Simulation summary

[r2SCAN] beta-brass (CuZn) (Pm-3m, cubic): interband ε2 (0.5 eV) = 0.13, interband ε2 (0.75 eV) = 0.05, interband ε2 (1 eV) = 0.03, interband ε2 (1.25 eV) = 0.02, interband ε2 (1.5 eV) = 0.02, interband ε2 (2 eV) = 0.02
[r2SCAN] tetragonal FeNi9Ga2 (P4/mmm, tetragonal): interband ε2 (3 eV) = 11, interband ε2 (5 eV) = 6.1
[r2SCAN] LaIr2GeP (P4/nmm): interband ε2 (0.5 eV) = 35, interband ε2 (0.75 eV) = 29, interband ε2 (1 eV) = 26, interband ε2 (1.25 eV) = 26, interband ε2 (1.5 eV) = 21, interband ε2 (2 eV) = 13
[r2SCAN+U] trigonal Sr3Fe2PtO9 (P-3m1, trigonal): interband ε2 (3 eV) = 4.6, interband ε2 (5 eV) = 2.1
[r2SCAN] orthorhombic Pd8AuGa2 (Immm, orthorhombic): interband ε2 (0.5 eV) = 83, interband ε2 (0.75 eV) = 65, interband ε2 (1 eV) = 45, interband ε2 (1.25 eV) = 34, interband ε2 (1.5 eV) = 29, interband ε2 (2 eV) = 20
[r2SCAN] L11 CoPt (R-3m, rhombohedral): interband ε2 (3 eV) = 13, interband ε2 (5 eV) = 6.7
[r2SCAN] Na2NiH5 (P4/mmm): interband ε2 (0.5 eV) = 0.00, interband ε2 (0.75 eV) = 0.00, interband ε2 (1 eV) = 0.00, interband ε2 (1.25 eV) = 0.00, interband ε2 (1.5 eV) = 0.00, interband ε2 (2 eV) = 0.02
[r2SCAN] cubic Ti6RhAu (Pm-3, cubic): interband ε2 (0.5 eV) = 75, interband ε2 (0.75 eV) = 61, interband ε2 (1 eV) = 56, interband ε2 (1.25 eV) = 54, interband ε2 (1.5 eV) = 41, interband ε2 (2 eV) = 22
[r2SCAN] tetragonal Ti2PdZn (I4/mmm, tetragonal): interband ε2 (3 eV) = 13, interband ε2 (5 eV) = 7.9
[r2SCAN] hexagonal BaIr3Ge2 (P6/mmm, hexagonal): interband ε2 (3 eV) = 9.3, interband ε2 (5 eV) = 6.1
[r2SCAN] monoclinic Pd4B (C2/c, monoclinic): interband ε2 (3 eV) = 9.5, interband ε2 (5 eV) = 5.8
[r2SCAN] monoclinic Ca3Zn7Ga4 (C2/m, monoclinic): interband ε2 (3 eV) = 14, interband ε2 (5 eV) = 5.4
[r2SCAN] Sc2Co3Pd (P63/mmc): interband ε2 (0.5 eV) = 68, interband ε2 (0.75 eV) = 70, interband ε2 (1 eV) = 43, interband ε2 (1.25 eV) = 30, interband ε2 (1.5 eV) = 28, interband ε2 (2 eV) = 25
[r2SCAN+rVV10] tetragonal Sr6Bi3O2 (I4/mmm, tetragonal): interband ε2 (0.5 eV) = 19, interband ε2 (0.75 eV) = 7.5, interband ε2 (1 eV) = 2.1, interband ε2 (1.25 eV) = 0.67, interband ε2 (1.5 eV) = 0.36, interband ε2 (2 eV) = 0.25
[r2SCAN] SrMg2In4Al (R-3m): interband ε2 (0.5 eV) = 105, interband ε2 (0.75 eV) = 98, interband ε2 (1 eV) = 54, interband ε2 (1.25 eV) = 42, interband ε2 (1.5 eV) = 32, interband ε2 (2 eV) = 26
[r2SCAN] tetragonal Sr2ZrRh4Sb3 (P-4m2, tetragonal): interband ε2 (0.5 eV) = 54, interband ε2 (0.75 eV) = 25, interband ε2 (1 eV) = 23, interband ε2 (1.25 eV) = 18, interband ε2 (1.5 eV) = 14, interband ε2 (2 eV) = 11